We ran DFT-r2SCAN on Ru$_{7}$B$_{3}$ (P6$_{3}$mc, #186) and found that its surface energy γ of the lowest-energy face in its most stable termination at the boron-rich limit is 2.66 J/m² and its Φ (lowest-energy face, lowest-energy termination, B-rich limit) is 4.74 eV.

We ran DFT-r2SCAN on the (100) surface of Mg16ZrSn8Ge7P32 (I-4) and found that its surface energy is 1.19 J/m².

We ran DFT-r2SCAN on Al$_{11}$MnLa (C2/m, #12) and found that its heat of formation is -0.21 eV atom⁻¹.

We ran r2SCANh on Ti$_{4}$CaN$_{6}$ (Cmcm, #63) and found that its net magnetization is 0.00 μ_B/atom.